DFT results

crystal, space group, case, measured, method, remark, result
Pt (platinum), -, "(001)-oriented surface, 9.9 Å film", Pt (Fm-3m): mean surface energy = 2.28 J/m² (solid at melting point), r2SCAN+SOC, -, E_surf 2.10 J m-2
In (indium), R-3m, "(10-11)-oriented surface, 11.5 Å film", "In (I4/mmm): mean surface energy = 0.674 J/m² (high temperature, near melting point)", RPBE, doubtful: it includes the strain energy of another functional's geometry, E_surf 0.23 J m-2
CoAl2, P-3m1, "substitutional Ga impurity at the Al site, 12.5% Ga", -, DFT (PBEsol), -, density of states within about 0.4 eV of the Fermi energy 0.643 states/eV per atom; spin polarisation of the electronic states near the Fermi level -13.85 %; total spin moment m_s of the cell 1.815 μ_B; largest local spin magnetic moment μ_spin 0.523 μ_B
SnPt2S2Se4, C2, -, -, PET-MAD-S 1.6+D3(BJ) (machine-learned potential), -, average volume per atom 22.4 Å3/atom
Al2CS, R3m, "(11-20)-oriented surface, 13.8 Å film", -, DFT (PBE), -, E_surf 1.13 J m-2
TiSnTe4, Imma, "(110) surface, 8.5 Å film", -, DFT (PBE), -, electron work function 5.23 eV
O1-nickel dioxide, P-3m1, "neutral interstitial F, 27-atom cell, Ni-rich", -, r2SCAN+rVV10, -, defect formation enthalpy ΔH_f 2.20 eV
HfZr2CN2, P-3m1, -, -, r2SCAN meta-GGA, doubtful: it includes the strain energy of another functional's geometry, ΔE_f -1.73 eV per atom
KTlAg6Se4, Cm, -, -, LAK, -, ΔE_f -0.40 eV per atom
Si3C, R3m, "(11-20) surface, 6.8 Å film", -, DFT (PBE), -, density of states within about 0.2 eV of the Fermi energy 0.265 states/eV per atom
Th3Si2, P4/mbm, "(101)-oriented surface, 5.4 Å film", -, r2SCAN+SOC, -, electron work function 3.14 eV
Ta2Nb2C3, R3m, "neutral C vacancy defect (site 3 of 3), 28-atom cell", -, DFT (PBE), -, density of states within about 0.4 eV of the Fermi energy 0.384 states/eV per atom
ordered GaSe0.5S0.5, P3m1, "substitutional Br impurity at the Se site (site 2 of 2), 1 in 8", -, SevenNet-0+D3(BJ) (machine-learned potential), -, substitution energy E_sub -0.36 eV
PdNiSi2, Pmn21, "(010)-oriented surface, 10.7 Å film", -, SevenNet-0 (machine-learned potential), -, E_surf 1.14 J m-2
ordered W0.5Mo0.5S2, Pmma, "two-dimensional (2D) nanosheet, 1 layer", -, PBE0@PBE, -, VBM depth below vacuum 6.39 eV
BaAlSi, P-6m2, "substitutional La impurity at the Ba site, 1 in 8", -, DFT (PBEsol), -, density of states within about 0.4 eV of the Fermi energy 0.492 states/eV per atom